First-principles data

Compound  Space group  Method  V/N [Å³ per atom]
KPbHgCl5  C2/c  r2SCAN+rVV10  31.7